Simulation summary

PET-OMAD-S (machine-learned potential) gives TaHfMoP3 [No. 146] a formation energy of -1.01 eV/atom.

PET-OMat-S (machine-learned potential) gives Be2CdZn3Se6 [No. 156] a lowest zone-center optical phonon frequency (negative if imaginary) of 32.13 cm-1.